With r2SCAN, we obtain for Hf at the coincidence interface of Ru(0001) with O-terminated α-quartz SiO2(0001) (one solute atom per 0.82 nm², matched at 13:4 surface cells, rotated by 13.9°, SiO2 strained by -0.9% and -0.9%) (remark: not checked against measurements; an idealized interface, with no sites tried inside the SiO2) a segregation energy from a substitutional site in bulk Ru (negative if bound) (most stable site) of -3.96 eV. With r2SCAN, we obtain for the Zr-doped (20-21)[1-210] symmetric tilt GB in hcp Ru (area per solute atom of 0.72 nm²) (remark: this method missed its lab check) a segregation energy from a substitutional site in bulk Ru (negative if bound) (most stable site) of -0.99 eV.